Simulation summary

[r2SCAN+SOC] BaSrMg12Zn8 in P-6m2 (remark: doubtful): electronic DOS in a window of about ±0.4 eV centered on the Fermi energy = 0.353 states/eV per atom